Crystal  Space group  System  Functional  Result
ordered Pt$_3$Sb$_{0.5}$As$_{0.5}$  I4mm  -  PBE  volume 16.8 A^3/atom
ordered ZnSe$_{0.4}$Te$_{0.6}$  R3m  (10-10)-plane biaxial strain: -1%  PBE  c-axis lattice parameter 51.44 Å; mass density 5.380 g/cm^3; average nearest-neighbor distance 2.557 Å; min. Te–1NN distance 2.624 Å; longest Te–neighbour distance in the first coordination sphere 2.657 Å; ε$_⊥$ (normal to the (10-10) plane) 0.776 %
TiNb$_2$TaC$_4$  P2/m  uniaxial strain ε = +3% along [100]  PBE  volume 11.2 A^3/atom
Pb2TiSnO6  Pmm2  +2.25% shear strain between [100] and [001]  PBEsol  directional harmonic mean hole mass ⟨1/m$_h$*⟩⁻¹ 0.564 mₑ; strain energy per atom -0.392 meV/atom; shearing stress 0.536 GPa